DFT results

Within r2SCAN+rVV10, orthorhombic C2O2Cl2 (space group No. 61) is found to have a density of states effective mass for electrons of 4.5 mₑ, an effective density of states in the conduction band at room temperature of 2.4e+20 cm^-3, an energy separation between the two lowest conduction bands of 0.00 eV, a mh* of 9.8 mₑ, a valence-band density-of-states effective mass of 10 mₑ and an effective valence band density of states (300 K) of 8.5e+20 cm^-3. h-yttrium indate was studied in r2SCAN, where its density of states effective mass for electrons equals 0.40 mₑ, its effective density of states in the conduction band at room temperature equals 6.4e+18 cm^-3, its energy separation between the two lowest conduction bands equals 0.86 eV, its mh* equals 2.5 mₑ, its valence-band density-of-states effective mass equals 7.7 mₑ and its effective valence band density of states (300 K) equals 5.4e+20 cm^-3. CsNpO2(CO3) (space group P63/mmc) was studied in r2SCAN, where its density of states effective mass for electrons equals 22 mₑ, its effective density of states in the conduction band at room temperature equals 2.7e+21 cm^-3, its separation between the lowest conduction band and the next one of the same spin equals 0.00 eV, its valence-band density-of-states effective mass equals 27 mₑ, its effective valence band density of states (300 K) equals 3.5e+21 cm^-3 and its separation of the two highest valence bands in the VBM spin channel equals 0.00 eV. orthorhombic Co7O12As2 (space group No. 74) was studied in r2SCAN+U, where its density of states effective mass for electrons equals 0.41 mₑ, its effective density of states in the conduction band at room temperature equals 6.5e+18 cm^-3, its separation between the lowest conduction band and the next one of the same spin equals 0.82 eV, its mh* equals 16 mₑ, its valence-band density-of-states effective mass equals 9.2 mₑ and its effective valence band density of states (300 K) equals 7e+20 cm^-3. Within r2SCAN, orthorhombic rubidium manganese scandium sulfide RbMnScS3 (space group No. 63) is found to have a density of states effective mass for electrons of 3.5 mₑ, an effective density of states in the conduction band at room temperature of 1.6e+20 cm^-3, a separation between the lowest conduction band and the next one of the same spin of 0.08 eV, a mh* of 4.1 mₑ, a valence-band density-of-states effective mass of 8.1 mₑ and an effective valence band density of states (300 K) of 5.8e+20 cm^-3. Within r2SCAN, monoclinic RbUO6As (space group No. 15) is found to have a density of states effective mass for electrons of 47 mₑ, an effective density of states in the conduction band at room temperature of 8.1e+21 cm^-3, an energy separation between the two lowest conduction bands of 0.00 eV, a mh* of 3.7 mₑ, a valence-band density-of-states effective mass of 3.4 mₑ and an effective valence band density of states (300 K) of 1.6e+20 cm^-3. Within r2SCAN, orthorhombic copper indium vanadium sulfide Cu2InVS4 (space group No. 40) is found to have a density of states effective mass for electrons of 4.1 mₑ, an effective density of states in the conduction band at room temperature of 2.1e+20 cm^-3, an energy separation between the two lowest conduction bands of 0.00 eV, a mh* of 2.5 mₑ, a valence-band density-of-states effective mass of 5.0 mₑ and an effective valence band density of states (300 K) of 2.8e+20 cm^-3. Zn3Fe4Mo6O24 (space group P-1) was studied in r2SCAN+U, where its density of states effective mass for electrons equals 6.2 mₑ, its effective density of states in the conduction band at room temperature equals 3.9e+20 cm^-3, its separation between the lowest conduction band and the next one of the same spin equals 0.00 eV, its energy distance to the bottom of the conduction band of opposite spin equals 0.03 eV, its mh* equals 4.9 mₑ and its valence-band density-of-states effective mass equals 3.2 mₑ. Within r2SCAN+rVV10, wurtzite cadmium monosulfide is found to have a density of states effective mass for electrons of 0.16 mₑ, an effective density of states in the conduction band at room temperature of 1.6e+18 cm^-3, an energy separation between the two lowest conduction bands of 1.50 eV, a mh* of 1.2 mₑ, a valence-band density-of-states effective mass of 1.9 mₑ and an effective valence band density of states (300 K) of 6.7e+19 cm^-3. Experimentally, it has a hole mass of 0.8 m_e (wurtzite). triclinic C9H10ClCuNO3P (space group No. 2) was studied in r2SCAN+rVV10, where its density of states effective mass for electrons equals 4.5 mₑ, its effective density of states in the conduction band at room temperature equals 2.4e+20 cm^-3, its energy separation between the two lowest conduction bands equals 0.10 eV, its mh* equals 16 mₑ, its valence-band density-of-states effective mass equals 9.4 mₑ and its effective valence band density of states (300 K) equals 7.3e+20 cm^-3. orthorhombic cesium copper protactinium selenide CsCuPaSe3 (space group No. 63) was studied in r2SCAN+rVV10, where its density of states effective mass for electrons equals 11 mₑ, its effective density of states in the conduction band at room temperature equals 8.9e+20 cm^-3, its separation between the lowest conduction band and the next one of the same spin equals 0.00 eV, its valence-band density-of-states effective mass equals 23 mₑ, its effective valence band density of states (300 K) equals 2.8e+21 cm^-3 and its separation of the two highest valence bands in the VBM spin channel equals 0.00 eV. Within r2SCAN+rVV10, C23H16S (space group P-1) is found to have a density of states effective mass for electrons of 5.9 mₑ, an effective density of states in the conduction band at room temperature of 3.6e+20 cm^-3, an energy separation between the two lowest conduction bands of 0.04 eV, a mh* of 8.5 mₑ, a valence-band density-of-states effective mass of 9.9 mₑ and an effective valence band density of states (300 K) of 7.8e+20 cm^-3. Within r2SCAN+rVV10, triclinic C17H10BrNO3 (space group No. 2) is found to have a density of states effective mass for electrons of 5.3 mₑ, an effective density of states in the conduction band at room temperature of 3.1e+20 cm^-3, an energy separation between the two lowest conduction bands of 0.03 eV, a mh* of 6.7 mₑ, a valence-band density-of-states effective mass of 7.7 mₑ and an effective valence band density of states (300 K) of 5.3e+20 cm^-3. C18H20CuN4O6 (space group P-1) was studied in r2SCAN+rVV10, where its density of states effective mass for electrons equals 7.7 mₑ, its effective density of states in the conduction band at room temperature equals 5.4e+20 cm^-3, its separation between the lowest conduction band and the next one of the same spin equals 0.67 eV, its energy distance to the bottom of the conduction band of opposite spin equals 0.69 eV, its mh* equals 12 mₑ and its valence-band density-of-states effective mass equals 5.5 mₑ. Within r2SCAN, orthorhombic Ca2AgO6As (space group No. 36) is found to have a density of states effective mass for electrons of 9.6 mₑ, an effective density of states in the conduction band at room temperature of 7.4e+20 cm^-3, an energy separation between the two lowest conduction bands of 0.00 eV, a mh* of 3.5 mₑ, a valence-band density-of-states effective mass of 3.0 mₑ and an effective valence band density of states (300 K) of 1.3e+20 cm^-3. Sr6Bi3P (space group P21/c) was studied in r2SCAN+rVV10, where its density of states effective mass for electrons equals 0.14 mₑ, its effective density of states in the conduction band at room temperature equals 1.3e+18 cm^-3, its energy separation between the two lowest conduction bands equals 0.50 eV, its mh* equals 1.8 mₑ, its valence-band density-of-states effective mass equals 2.0 mₑ and its effective valence band density of states (300 K) equals 6.9e+19 cm^-3.